Computed values

crystal, space group, system, method, calculated electronic band gap [eV]
CoNi₃, Imm2, "(1 0 0) facet, 4.9 Å film", DFT-HSE06, 0.00
Ga₂SeSTe, Cc, -, MS-PBEl, 2.18
InSnBi, I4mm, "(100) surface, 3.6 Å film", HSEsol, 0.00
MnHfSb₂, P3̄m1, "(101̄0) facet, 6.9 Å film", DFT-HSE06, 0.00
Rh2Pt4In3Sn5, Pm, -, vdW-DF2, 0.00
KGeO6I, P312, "(11-20) surface, 7.6 Å film", DFT-r2SCAN, 1.41
Pd₈Al, I4/mmm, "(0 0 1) facet, 3.9 Å film", DFT-HSE06, 0.00
HfNi₇As₂, I4/mmm, "(1 0 0) facet, 3.7 Å film", DFT (LDA), 0.00